We ran PBEsol on HSE06 geometries on Rh on the Ga site in wurtzite gallium mononitride (charge -1, spin 3/2, about C3v symmetry, nucleus: Ga with 4 N at 1.93 to 1.95 Å, 6.38 Å from the atom with the most spin, mean of 6 alike) (remark: the isotropic part lacks core polarization) and found that its ⁶⁹Ga isotropic hyperfine coupling is 4.03 MHz and its axial hyperfine coupling constant b of ⁶⁹Ga (with A∥ = a + 2b) is 0.21 MHz.
When the complex formed by Fe on the Ga site and Be on the Ga site in beta-gallium sesquioxide (C2/m, No. 12) (charge -1, spin 5/2, on the Ga site with 4 O at a mean 1.84 Å and the Ga site with 6 O at a mean 2.00 Å, about C1 symmetry, nucleus: Ga with 6 O at 1.92 to 2.18 Å, 2.94 Å from the atom with the most spin) is calculated with HSE (remark: the isotropic part lacks core polarization), the ⁶⁹Ga isotropic hyperfine coupling is 5.15 MHz and the axial hyperfine coupling constant b of ⁶⁹Ga (with A∥ = a + 2b) is 0.76 MHz.